Computed values

When Cr on the In site in cubic indium(III) oxide (in its lowest form at each charge) is calculated with HSE06 (remark: its two charges lie on unlike sites or axes; not checked against measurements), the charge-state transition level (+1/0) referenced to the VBM is 1.21 eV, the dε(+1/0)/dP, referenced to the VBM is 11 meV/GPa and the pressure coefficient of E_C − ε(+1/0) is 26 meV/GPa.